First-principles data

Task: estimate the PBEsol+DMFT at 600 K with no U on the anions result for rhombohedral BiFeO3 (R3c, rhombohedral).
Answer: DMFT absorption onset (α = 5 μm⁻¹) in the insulating state 2.6 eV, optical absorption coefficient α at λ = 633 nm (DMFT) 0.4 per μm, DMFT-calculated reflectivity R at λ = 633 nm 21 %, E_g (paramagnetic, DMFT optics) 1.7 eV and DMFT solar absorptance of a 200 nm film 19.1 %